Calculated properties

Si: the Si(001) surface with 1 B, 1 Cl and 4 H added, structure 85102e by PBEsol → energy from the start -3.95 eV